With N12, we obtain for a Zn dopant on an In site (Zn(In)) (site 4 of 5) in In5AlAs3Sb3 (Pm) (substituted fraction x = 1/10) a substitution energy of 0.4 eV. With N12, we obtain for a Br dopant on a Se site (Br(Se)) in 1T-vanadium diselenide (substituted fraction x = 1/18) (remark: doubtful: it includes the strain energy of another functional's geometry) a substitution energy of -0.7 eV. Calculations on a C dopant on a B site (C(B)) in TaAlB (C2/c) (substituted fraction x = 1/10) with MACE-MPA-0 (machine-learned potential) yield a substitution energy of 1.7 eV. Calculations on an I dopant on a S site (I(S)) (site 3 of 3) in Rb2Ag4S3 (C2/m) (substituted fraction x = 1/12) with SG4 (remark: doubtful: it includes the strain energy of another functional's geometry) yield a substitution energy of 0.5 eV. With MACE-MPA-0 (machine-learned potential), we obtain for a P dopant on a S site (P(S)) (site 2 of 6) in Pb3Cd5S6Te2 (Cm) (substituted fraction x = 1/12) a substitution energy of 1.4 eV. With DFT-PBEsol, we obtain for a N dopant on an O site (N(O)) in Fr2WOCl5 (I4mm) (substituted fraction x = 1/4) (remark: doubtful: the cell isn't fully relaxed) a substitution energy of 2.9 eV. With DFT-r2SCAN, we obtain for a Rb dopant on a Ba site (Rb(Ba)) (5-fold site) in Ba2YO3F (P4/nmm) (substituted fraction x = 1/8) a substitution energy of 4.3 eV. With DFT-PBEsol, we obtain for a Pt dopant on a Pd site (Pt(Pd)) in CaMgPd2Si2 (P-3m1) (substituted fraction x = 1/18) a substitution energy of -0.5 eV. Calculations on Ga substituting for Hg in Cd3HgS4 (P-43m) (1 in 4) with PET-MAD-S 1.6 (machine-learned potential) yield a substitution energy of -1.2 eV. Calculations on an Al dopant on a Si site (Al(Si)) in Co7Si (Fm-3m) (substituted fraction x = 1/4) with DFT-r2SCAN yield a substitution energy of -0.1 eV. With PET-OMat-S (machine-learned potential), we obtain for an I dopant on a Te site (I(Te)) in Be2SeTe (I-42d) (substituted fraction x = 1/16) a substitution energy of 0.9 eV. With SevenNet-l3i5 (machine-learned potential), we obtain for a P dopant on a S site (P(S)) (site 2 of 2) in Ag2ZnSnS3Te (P1) (substituted fraction x = 1/15) a substitution energy of 1.1 eV.